Calculations on the reaction Cr(CH3)3* → Cr vacancy + Cr(CH3)3(g) at a top Cr atom (originally bonded to 5 F) on fivefold site on the (01-12) surface of CrF3 (surface unit cell of 1.27 nm²) with rev-vdW-DF2//r2SCAN+rVV10 (remark: not checked against measurements; a state may be metastable; includes a rearrangement of the surface; its electronic state is in doubt) yield an energy to desorb the etch product of 2.61 eV. With HSE06 on r2SCAN geometries, we obtain for a Ga atom (bonded to 4 O; 3.07 Å from the defect) at an O vacancy holding two H (charge +2; as one H on metal and a hydroxyl; the missing O was bonded to 2 In and 2 Zn; nearest metals In at 1.9 Å, Zn at 2.1 Å, Zn at 2.2 Å, Ga at 3.1 Å and In at 3.2 Å) in amorphous In-Ga-Zn-O (In:Ga:Zn = 1:1:4) (remark: such values missed their lab check; a learned potential made the glass) a ⁷¹Ga QCC (C_Q) of 14.4 MHz. With RPBE//rev-vdW-DF2, we obtain for RhCl3 on the (111) surface of rhodium precovered with 9.9 oxygen atoms per nm² (1.01 nm² surface supercell) (remark: the same calculation in rev-vdW-DF2 missed its lab check on clean surfaces; the layer rearranges into a higher form than its reference, and a lower one may exist; an adsorbed state may be short-lived; it may split as it lands; the search may have missed a lower arrangement of the layer) a change in adsorbate binding energy from the clean surface (positive = weakened, negative = strengthened) of 2.56 eV. With r2SCAN, we obtain for an O atom (bonded to 3 In and 1 Zn; 3.21 Å from the defect) at an O vacancy with one H 2.1 Å away (charge -1; as H on metal; the missing O was bonded to 3 In; the metals nearest to the vacant site are In at 1.7 Å, In at 1.8 Å, In at 2.2 Å, In at 3.6 Å and In at 3.9 Å) in amorphous In-Zn oxide (In:Zn = 5:1) (remark: such values missed their lab check; a learned potential made the glass; the structure isn't a minimum in HSE06; metals trap two of the electrons, and in HSE06 such forms are almost never as stable as charge +1) a C_Q (e²qQ/h) of ¹⁷O of 1.69 MHz and a quadrupolar asymmetry of 0.79. Calculations on an In atom (bonded to 6 O; 3.95 Å from the defect) at an O vacancy (charge +2; the missing O was bonded to 3 In; nearest metals In at 2.2 Å, In at 2.3 Å, In at 2.4 Å, In at 3.1 Å and In at 3.2 Å) in amorphous In2O3 (a-In2O3) with LAK on r2SCAN geometries (remark: such values missed their lab check, which had only other elements; a learned potential made the glass) yield a C_Q(¹¹⁵In) of -197 MHz. Calculations on Si on Al's site next to Zr on Al's site in wurtzite AlN [P63mc] (charge +1, spin 1/2, about C1 symmetry, nucleus: N with 1 Si at 1.73 Å, 2 Al at 1.91 to 1.92 Å and 1 Zr at 2.16 Å, 2.16 Å from the atom with the most spin) with HSE06 yield a smallest-magnitude principal value of the ¹⁴N hyperfine tensor of 0.85 MHz, a nitrogen-14 hyperfine interaction tensor eigenvalue with the middle absolute value of 1.15 MHz, a ¹⁴N HFC tensor principal value of greatest magnitude of 5.15 MHz and a core-polarization contribution to the ¹⁴N isotropic hyperfine coupling constant of -0.46 MHz. With HSE06, we obtain for a regular Si-Si bond with added NH near the interface of Si4O5N2 on Si(001) (in the amorphous Si4O5N2, 0.1 Å away from interface 2) (remark: one site in one model) a total spin moment in charge state +2 of 0.00 μ_B. With rev-vdW-DF2, we obtain for the reaction [CH3][N]1[Si]2[N]([CH3])[C]12[CH3]* → cyclo[C(CH3)N(CH3)SiN(CH3)]* on Ni/Si-terminated NiSi(010) (axes b < a < c) (remark: not checked against measurements) a reaction energy at infinite separation of the adsorbed species of 0.00 eV. Calculations on an O atom (bonded to 4 Ga at 1.90 to 2.15 Å) in amorphous In-Ga oxide (In:Ga = 2:1) (defect-free, quenched sample 4) with r2SCAN (remark: such values missed their lab check; a learned potential made the glass) yield a C_Q (e²qQ/h) of ¹⁷O of 1.52 MHz and a quadrupolar asymmetry of 0.76. Calculations on vacancy-compensated La-doped Pca2₁ Hf0.5Zr0.5O2, La on 12.5% of cation sites and vacancies on 3.12% of O sites ((111) film with εxx = εyy = 0% in the film plane, one Hf14Zr14La4O62 SQS supercell, homogeneous reversal via space group Pbcm, O atoms traversing the cation planes) with r2SCAN (remark: not checked against measurements; includes an atom's hop to another site) yield a transition-state energy for polarization switching, relative to the initial polar state of 182.5 meV per formula unit, a relative energy of the reversed state (initial state = 0, dopants not redistributed) of 52.1 meV per formula unit and a Ps along c (ΔP/2) of 73.6 μC cm⁻². With r2SCAN, we obtain for a Ga atom (bonded to 5 O; 3.78 Å from the defect) at an O vacancy (charge 0; the missing O was bonded to 2 Ga and 1 Zn; nearest metals Ga at 1.6 Å, Zn at 1.7 Å, Ga at 2.2 Å, Ga at 2.6 Å and In at 3.3 Å) in amorphous In-Ga-Zn-O (In:Ga:Zn = 1:4:1) (remark: not checked against measurements; a learned potential made the glass; with the core hole its sign may differ) an initial-state chemical shift of the Ga 1s binding energy from its mean in the defect-free film of -0.01 eV and a defect-induced initial-state shift in the Ga 1s binding energy of the same atom of -0.06 eV. With LC-ωPBE-D3(BJ)/SMD//B3LYP-D4, we obtain for the aqueous oxidation of the Si-Ge bond of Si(OH)3-GeH3 (a cluster model of SiGe) by H2O2 with HCl (3 further explicit waters, etchant at 1 mol/L, its parts already together, multistep oxidation) (remark: this method missed its lab check) a relative Gibbs energy of the pre-reactive complex (25 °C, separated reactants as zero) of 14.0 kJ/mol, a Gibbs activation energy ΔG‡ of TS1 measured from the separate reactants (2 H transfers with formation of the Si-O bond, 25 °C) of 57.9 kJ/mol, a Gibbs energy of the addition intermediate at 25 °C measured from the isolated reactants of 54.0 kJ/mol, a Gibbs free energy of TS2 (Ge–O bond formation, Si–Ge and O–O bond cleavage, H transfer) relative to the separated reactants at 25 °C of 112.2 kJ/mol and a relative Gibbs energy of the post-reaction complex (25 °C, separated reactants as zero) of -466.4 kJ/mol. Calculations on an O atom (bonded to 2 In and 1 Ga at 1.81 to 2.08 Å) in In-Ga-O in the amorphous phase (In:Ga at. ratio 1:2) (quenched, defect-free, sample ID 3) with HSE06 on r2SCAN geometries (remark: such values missed their lab check; a learned potential made the glass) yield a C_Q (e²qQ/h) of ¹⁷O of 5.76 MHz. Calculations on N_O in anatase (titanium(IV) oxide) (total magnetic moment 0 μB for q = +1 and 1 μB for q = 0, metastable configuration at q = +1) with r2SCAN (remark: one charge is never the lowest (negative U); a lower electronic state was found; such values missed their lab check) yield a lattice relaxation energy in charge state +1, starting from the relaxed structure of charge state 0 of 0.54 eV, a dimensionless Huang–Rhys coupling constant S for the defect relaxing in charge state +1 from its charge 0 geometry of 11, an effective vibrational energy ħΩ of the charge +1 state along the +1/0 configuration coordinate of 35 meV, a lattice relaxation energy in charge state 0, starting from the relaxed structure of charge state +1 of 0.74 eV, a dimensionless Huang–Rhys coupling constant S for the defect relaxing in charge state 0 from its charge +1 geometry of 14 and an effective vibrational energy ħΩ of the charge 0 state along the +1/0 configuration coordinate of 43 meV. Calculations on zirconium oxide [P2_1/c] (baddeleyite structure, a < b < c, β = 99°, (110)[001] shear, all other stress components relaxed) with r2SCAN (remark: this method missed its lab check; the crystal gives way abruptly) yield an ideal shear strength τ_max (first peak of true stress vs. strain) of 9.63 GPa. With r2SCAN+rVV10, we obtain for vacancy-compensated Ca-doped Pca2₁ ZrO2, Ca on 6.25% of cation sites and vacancies on 3.12% of O sites (film orientation (111), 0% biaxial strain, Zr30Ca2O62 simulation cell, one quasi-random structure) (remark: the polar phase is strongly distorted) a ⟨Z*⟩ of Ca of 2.52 e, a ⟨Z*⟩ of Zr of 5.35 e and a ⟨Z*⟩ of O of -2.67 e.